wurtzite aluminum nitride, magnesium substituting for aluminum complexed with zinc substituting for aluminum, charge -1, spin 1/2, about Cs symmetry, nucleus: Al with 4 N at 1.85 to 1.91 Å, 2.97 Å from the atom with the most spin | DD-PBE0 on HSE06 geometries (remark: the isotropic part lacks core polarization) | isotropic ²⁷Al hyperfine coupling a 3.25 MHz | axial ²⁷Al hyperfine coupling b (A∥ = a + 2b) 0.36 MHz